Crystal & System & Theory & Remark & Result \\
\hline
aqueous cleavage of the Si-N bond of Si(OPO(OH)2)(OH)2-NHSiH3 (a cluster model of nitride in phosphoric acid) by F⁻ & 3 additional explicit water molecules, 1 M etchant, associative mechanism & ωB97M-V/C-PCM//B3LYP-D4 & this method missed its lab check; the change with temperature is unreliable; ωB97M-V's Si-N barriers are far below those from measured etch rates & base-10 logarithm of the per-bond Eyring rate in s⁻¹ at 80 °C and an etchant concentration of 1 mol L⁻¹ 5.1 \\
Si–O bond-breaking reaction with two HF in aqueous etching of SiO2, modeled by the SiF3-OSiH3 cluster & associative mechanism, 3 additional explicit waters, preformed etchant complex at 1 mol/L & r2SCAN-D4/SMD//B3LYP-D4 & this method missed its lab check; the change with temperature is unreliable & log10 of the reaction rate per bond in 1/s from the Eyring equation at 80 °C with the preassociated etchant complex at 1 M 8.1 \\
the aqueous cleavage of the Si-H bond of Si(GeH3)(SiH3)2-H (a cluster model of SiGe) by OH⁻ & 3 further explicit waters, etchant at 1 mol/L, associative path & PBE0-D3(BJ)/SMD//B3LYP-D4 & this method missed its lab check; the change with temperature is unreliable & base-10 logarithm of the per-bond Eyring rate in s⁻¹ at 80 °C and an etchant concentration of 1 mol L⁻¹ -0.5 \\
Ge–H bond cleavage in the germanium cluster model GeH(GeH3)F-H by HF2⁻ in aqueous solution & 1 M etchant, +3 explicit H2O, direct reaction, no adduct formed & ωB97M-V/C-PCM//B3LYP-D4 & this method missed its lab check; the change with temperature is unreliable; ωB97M-V's barriers for Ge and SiGe are far above those from measured etch rates & base-10 logarithm of the per-bond Eyring rate in s⁻¹ at 80 °C and an etchant concentration of 1 mol L⁻¹ -7.8 \\